Calculated properties

- Ta9Nb3In5C8 in Pmm2: DFT (PBEsol) energy of formation -0.5 eV/atom
- triclinic potassium indium aluminum sulfide K7In7Al2S16 in P1: r2SCAN+rVV10 shear modulus 12 GPa, Young's modulus 33 GPa
- tetragonal copper molybdenum oxide Cu2MoO4 in P4/nbm: HSE06 hybrid DFT volume 19 Å³/atom
- cubic barium platinum titanium oxide Ba2PtTiO6 in Fm-3m, K incorporated on the Ba sublattice: r2SCAN+rVV10, against HSE06's band edges dopant acceptor level above the valence-band top 0.28 eV, defect's deepest level, from the nearer band edge 0.28 eV
- trigonal ScY4N4F2 in P-3m1: r2SCAN+rVV10 energy of formation -2.6 eV/atom
- orthorhombic scandium molybdenum boride ScMoB4 in Pbam: r2SCAN meta-GGA density 5.17 g/cm³, energy above competing phases 121 meV/atom, cohesive energy 6.39 eV/atom
- SrPd3O4 in Pm-3n: r2SCAN+rVV10 density 7.92 g/cm³, energy above competing phases -99 meV/atom, cohesive energy 4.69 eV/atom
- orthorhombic RaSiSe3 in Pnma: r2SCAN meta-GGA shear modulus 20 GPa, Young's modulus 51 GPa
- cubic radium protactinium oxide Ra2Pa2O7 in Fd-3m: r2SCAN meta-GGA volume 18 Å³/atom
- rhombohedral Mg-Ni-Cu compound MgNi3Cu2 in R3m, (11-23) surface: r2SCAN meta-GGA surface energy 1.8 J/m2
- CsBO2 in R-3m: r2SCAN+rVV10 energy of formation -2.3 eV/atom; vs observed: CsBO2 (R-3c): formation enthalpy = -972 kJ/mol (298 K)
- HfMo in Pm-3m: r2SCAN meta-GGA net moment 0.0 μB/atom
- spinel In2MnO4: r2SCAN+U density 6.25 g/cm³, energy above competing phases -6 meV/atom
- LiBaSrMg2AlN4 in P21/m: a fit to the RPA's screening (on r2SCAN's bands) inverse range of the screening 1.30 Å⁻¹
- tetragonal cesium magnesium antimonide CsMg4Sb3 in P4/mmm: r2SCAN+rVV10 net moment 0.0 μB/atom
- orthorhombic yttrium germanide Y3Ge8 in Immm: r2SCAN meta-GGA net moment 0.0 μB/atom